Calculations on C₁₀H₁₂N₂O₄ in P1̄ with HSE06+D3(BJ) yield a theoretical E_gap of 5.18 eV.
With HSE06 hybrid DFT, we obtain for K₂TeBrCl₅ in I4mm (uniaxial strain ε = +2.4% along [100]) a theoretical E_gap of 3.11 eV.
Calculations on Mg₃Zn₃S₅Se in P1 (uniaxial strain ε = +1.2% along [100]) with HSE06 hybrid DFT yield an atomic volume of 21.9 Å3/atom.
Calculations on Mg₅Ag₆Al in Immm with PET-MAD-S 1.6 (machine-learned potential) yield a GH of 32.06 GPa, a Hill Young's modulus EH of 83.65 GPa, a Hill-averaged Poisson ratio of 0.305, an aggregate compressional wave velocity VP of 4.270 km s⁻¹, a polycrystalline shear wave velocity of 2.263 km s⁻¹ and an elastic Debye temperature θD of 289.6 K.
With DFT (PBEsol), we obtain for Sr₂AgO₂Cl in R3̄m a GH of 18.46 GPa, a Hill Young's modulus EH of 49.81 GPa, an elastic stiffness constant C11 of 85.34 GPa, an elastic stiffness constant C12 of 45.30 GPa and an elastic stiffness constant C13 of 36.87 GPa.
Calculations on Ti₂Cu₃ in P4/nmm (+1.12% shear deformation between [100] and [001]) with DFT (PBEsol) yield a net magnetic moment μ of 0.06 μB per atom.
Calculations on anatase TiO₂ in I4₁/amd (uniaxial strain ε = -0.5% along [100]) with MS0 yield a median optical transition energy of 6.099 eV, an elastic strain energy of 0.287 meV atom⁻¹ and a uniaxial stress (+ tensile, − compressive) of -1.377 GPa.
Calculations on NbTa2VC3 in R3m with OFR2 yield a density of states within about 0.2 eV of the Fermi energy of 0.455 states/eV per atom.
With PBEsol+SOC, we obtain for TaMoCo₃Ni₃ in Amm2 a density of states within about 0.2 eV of the Fermi energy of 0.642 states/eV per atom.
With HSE12s, we obtain for CaLaIrPt in Amm2 a theoretical E_gap of 0.00 eV.
Calculations on O in P42/mnm with SCAN+rVV10 yield an atomic volume of 15.8 Å3/atom.
Calculations on Ba₂FeNbO₆ in P4/mmm (P4/mmm ordering, 67% unlike pairs) with r2SCAN meta-GGA yield a largest atomic spin magnetic moment of 4.127 μ_B and an energy per atom referenced to the Fm3̄m atomic arrangement of 21.94 meV atom⁻¹.
With SG4, we obtain for HfZrAg in P4/mmm a density of states within about 0.4 eV of the Fermi energy of 0.636 states/eV per atom.
With PET-MAD-S 1.6 (machine-learned potential), we obtain for Sc₆Bi₄SeS in C2 a B0 of 65 GPa.
Calculations on Sc₄Hf₂TlIn in P4/mmm ((001) biaxial strain, ε = -0.75%) with DFT (PBEsol) yield a density of states within about 0.4 eV of the Fermi energy of 0.996 states/eV per atom, an elastic strain energy of 0.684 meV atom⁻¹ and an average in-plane stress (tensile positive) of -0.650 GPa.
Calculations on Co5Cu3 in R-3m (+2.25% biaxial strain in the (0001) plane) with PET-OMat-S (machine-learned potential) yield an atomic volume of 11.6 Å3/atom.
With rVV10, we obtain for C6Cl4O2 in P21/c (+0.75% biaxial strain in the (001) plane) (remark: doubtful) an electron effective mass m* of 3.61 m_e.
Calculations on In₂PAs in Pm ((100) biaxial strain, ε = +1.5%) with r2SCAN meta-GGA yield a theoretical E_gap of 0.35 eV.
Calculations on CrB-type YSi in Cmcm with HSE06 hybrid DFT yield a polycrystalline shear wave velocity of 4.006 km s⁻¹ and an elastic Debye temperature θD of 472.9 K.
With PET-OMat-S (machine-learned potential), we obtain for TiIr₇ in Fm3̄m a softest optical mode frequency at q = 0 (negative if unstable) of 96.57 cm⁻¹.
With r2SCAN+D3(BJ), we obtain for HfPt₂S₆ in P3̄1m an atomic volume of 20.7 Å3/atom.
Calculations on MnV₅Cr₂ in I4/mmm with SevenNet-l3i5 (machine-learned potential) yield an elastic stiffness constant C44 of 51.72 GPa and a Hill-averaged Poisson ratio of 0.380.
Calculations on Ag₄SrCS in P6̄m2 with MACE-MPA-0 (machine-learned potential) yield a softest optical mode frequency at q = 0 (negative if unstable) of -141.1 cm⁻¹.
With r2SCAN meta-GGA, we obtain for La₂CoFeSi₄ in Amm2 a ΔHf of -0.64 eV/atom.